DFT results

crystal; symmetry; theory; compression modulus [GPa]; measured
Cr5Nb2W2O18; P-421m; r2SCAN+U; 232; -
Sc2CHF; P-3m1; r2SCAN+rVV10; 112; -
V9Cr3Ni4; P4/mmm; DFT (r2SCAN); 164; -
B6As; Cmce; r2SCAN+rVV10; 178; B6As (rhombohedral (icosahedral)): bulk modulus = 150 GPa (298 K, Vinet equation-of-state fit, up to 47 GPa, synchrotron X-ray diffraction)